CmZrO4 (space group R-3m) by r2SCAN => calculated band gap 0.24 eV
GeSi2O6 (space group C2/c) by GW (G₀W₀@r2SCAN) => calculated band gap 8.49 eV
LaAs3O9 (space group C2221) by HSE06 => calculated band gap 5.23 eV
NH4NiMoSe4 (space group P1) by r2SCAN+rVV10 => calculated band gap 0.19 eV
TlBiVBr6 (space group P-31c) by HSE06 => calculated band gap 2.99 eV
Na2NpF8 (space group I4/mmm) by HSE06 => calculated band gap 3.22 eV
NiIr2S4 (space group Fd-3m) by HSE06 => calculated band gap 0.61 eV
Ce2N2Te (space group I4/mmm) by HSE06 => calculated band gap 1.44 eV
RbNp(AsO4)2 (space group R-3) by HSE06 => calculated band gap 3.27 eV
KY2AgS4 (space group Cmcm) by HSE06 => calculated band gap 2.25 eV
CeCr2Si2C (space group P4/mmm) by r2SCAN => calculated band gap 0.00 eV
La4IrGe (space group C2/c) by r2SCAN => calculated band gap 0.00 eV